{"formula": "Al1 As1", "case": "B-for-As substitution, charge state -2, free-carrier scattering neglected", "xc": "HSE06 (partly with r2SCAN force constants) + T-matrix and Boltzmann transport", "remark": "the same calculation in r2SCAN missed its lab check on dopants that give free carriers; the defect's scattering is probably a little low", "lattice thermal conductivity κL (300 K, 1e17 defects/cm³) [W m⁻¹ K⁻¹]": 99.9, "lattice thermal conductivity at 300 K for a defect concentration of 1 × 10¹⁸ cm⁻³ [W m⁻¹ K⁻¹]": 98.4, "κph (T = 300 K, n_def = 1 × 10¹⁹ cm⁻³) [W m⁻¹ K⁻¹]": 86.7, "300 K lattice thermal conductivity at a defect density of 1E20 cm-3 [W m⁻¹ K⁻¹]": 51.2, "phonon thermal conductivity at 300 K and a defect density of 1 × 10²¹ cm⁻³ [W m⁻¹ K⁻¹]": 19.2}
{"formula": "zinc-blende GaAs", "sg": "F-43m", "case": "Pt on Ga's site, charge -1, no free-carrier scattering, 1e20 defects/cm³", "xc": "r2SCAN + T-matrix and Boltzmann transport", "remark": "this method missed its lab check on dopants that give free carriers; the defect's scattering is probably a little low; rough, as its electronic state depends on the k-points; sensitive to a small gap between the defect's levels", "LTC at 300 K with the defect modelled solely by changes in interatomic force constants [W m⁻¹ K⁻¹]": 22.4}